formula  symmetry  case  functional  remark  surface energy [J/m²]
Al$_5$As$_3$Sb$_2$(11$\bar{2}$0) slab  No. 160  film 6.2 angstroms in thickness  r2SCAN+SOC  doubtful: it includes the strain energy of another functional's geometry  0.74